First-principles data

compound	space group	functional	frequency of the lowest Γ-point optical mode (negative values denote imaginary frequencies) [cm^-1]
Co$_2$Ni$_2$CuAl$_5$	P2/m, no. 10	EAM (force field)	71.22